DFT results

We ran DD-PBE0 on HSE06 geometries on the Mg-Ge pair (Mg_In–Ge_In) in c-In2O3 (charge +1, spin 1/2, on the In site with 6 O at a mean 2.18 Å and the In site with 6 O at a mean 2.19 Å, about C1 symmetry, nucleus: In with 6 O at 2.11 to 2.29 Å, 2.29 Å from the atom with the most spin) (remark: a lower, rearranged state exists; the isotropic part lacks core polarization) and found that its ¹¹⁵In isotropic hyperfine constant is -62.3 MHz and its anisotropic ¹¹⁵In hyperfine interaction constant b (A∥ = a + 2b) is -2.30 MHz.

When In on the P site (In_P) in zinc-blende InP (F-43m, no. 216) (charge -1, spin 1/2, about Cs symmetry, nucleus: In with 4 P at 2.55 to 2.56 Å, 6.51 Å from the atom with the most spin, mean of 2 alike) is calculated with PBEsol on HSE06 geometries (remark: the isotropic part lacks core polarization), the ¹¹⁵In isotropic hyperfine constant is 76.9 MHz and the anisotropic ¹¹⁵In hyperfine interaction constant b (A∥ = a + 2b) is 6.83 MHz.